Formula, Space group, System, Functional, Remark, Result
HfNb3S8, I-42m, -, AM05, doubtful, density of states within about 0.4 eV of the Fermi energy 0.741 states/eV per atom
Hf3NbFe8 intermetallic, P3m1, -, PBE, -, density of states within about 0.4 eV of the Fermi energy 1.025 states/eV per atom; DOS spin polarization near EF -8.47 %; largest on-site spin moment 1.761 μB
cobalt nickel silicide (CoNi3Si2), Pmc21, +3% shear strain between [100] and [010], LDA, -, density of states within about 0.4 eV of the Fermi energy 0.493 states/eV per atom; elastic strain energy 2.759 meV atom⁻¹; τ 2.869 GPa
KYAg10, P6/mmm, +0.8% uniaxial strain along [1-100], PBEsol, -, density of states within about 0.4 eV of the Fermi energy 0.415 states/eV per atom; elastic strain energy 0.249 meV atom⁻¹; tension-positive uniaxial stress 0.527 GPa
NbSiCSn, Cm, -, r2SCAN, -, density of states within about 0.4 eV of the Fermi energy 0.413 states/eV per atom
IrCo intermetallic, R-3m, -1% biaxial strain in the (0001) plane, PBEsol, -, density of states within about 0.4 eV of the Fermi energy 1.273 states/eV per atom; largest on-site spin moment 1.411 μB; elastic strain energy 5.878 meV atom⁻¹; average in-plane stress (tensile positive) -7.621 GPa
titanium tin molybdenum sulfide (Ti2SnMoS8), C2/m, +5.4% shear strain between [010] and [100], PBEsol, -, density of states within about 0.4 eV of the Fermi energy 0.407 states/eV per atom; elastic strain energy 6.547 meV atom⁻¹; τ 1.892 GPa
FeZnTe2, P-4m2, +1.2% uniaxial strain along [110], rev-vdW-DF2, doubtful, density of states within about 0.4 eV of the Fermi energy 0.807 states/eV per atom
WMo2VS8, P3m1, +1.5% biaxial strain in the (0001) plane, PBE, -, density of states within about 0.4 eV of the Fermi energy 0.157 states/eV per atom; DOS spin polarization near EF -24.61 %; largest on-site spin moment 0.677 μB
Ta4Co7Cu, C2/m, -0.5% biaxial strain in the (100) plane, LDA, -, density of states within about 0.4 eV of the Fermi energy 1.347 states/eV per atom
ruthenium cobalt platinum silicide (Ru2CoPtSi8), R3m, -, r2SCAN, -, density of states within about 0.4 eV of the Fermi energy 0.339 states/eV per atom
MnPt5Ni6, P4/mmm, -, WC, -, density of states within about 0.4 eV of the Fermi energy 1.448 states/eV per atom; DOS spin polarization near EF -20.52 %; largest on-site spin moment 3.236 μB
Pb7C4Ge3, R3m, at 3 GPa, PBEsol, -, density of states within about 0.4 eV of the Fermi energy 0.372 states/eV per atom
Pt4S3Se3Te2, Pm, -, PBE, -, density of states within about 0.4 eV of the Fermi energy 0.243 states/eV per atom
cobalt nickel silicide (CoNi4Si10), I4/mmm, +2% biaxial strain in the (001) plane, PBE, -, density of states within about 0.4 eV of the Fermi energy 0.251 states/eV per atom; elastic strain energy 4.562 meV atom⁻¹; average in-plane stress (tensile positive) 2.860 GPa
hafnium titanium niobium nitride (Hf2TiNb3N6), P3m1, -, AM05, -, density of states within about 0.4 eV of the Fermi energy 0.397 states/eV per atom